Simulation summary

Calculations on a surface Ta atom (bonded to 5 N, and to Cl of the adsorbate; 0.6 Å below the adsorbate-free surface's top heavy atom; one of 5 alike) beside intact adsorbed Si2Cl6 on TaN(100) (cubic, clean, distorted) (at a coverage of 0.65/nm²) with PBEsol ΔSCF on r2SCAN+rVV10 geometries (remark: its lab check passed, but had no case like this; the thin slab distorts; the surface is metastable, as it has a lower form; partly dissociated, with a bond stretched by over 18%; the slab is probably too thin, so it may be 0.4 eV off) yield a ΔBE(Ta 4f7/2) vs. the substrate peak of -0.08 eV.